Calculated properties

Formula & Space group & Theory & Remark & Formation enthalpy [eV/atom] \\
\hline
orthorhombic Si$_5$C$_4$Ge & Imm2, No. 44 & TPSS & doubtful: it includes the strain energy of another functional's geometry & -0.1 \\
orthorhombic Mo-Pt compound MoPt & Pmma, No. 51 & DFT-PBE & doubtful: it includes the strain energy of another functional's geometry & -0.3 \\